DFT results

[r²SCAN] Ca2LaCd2Ge2O8(AsO4) (space group I4_1/acd, #142): bulk modulus = 121 GPa
[r²SCAN] Cu2ZnSiTe4(102) surface (space group I-4, #82) (remark: may be polar): surface energy = 0.43 J/m2
[r²SCAN] VNiPt (space group Imm2, #44): volume = 12.8 Å³/atom
[r²SCAN] TaNbC (space group Pnma, #62): shear modulus = 141 GPa, Young's modulus = 358 GPa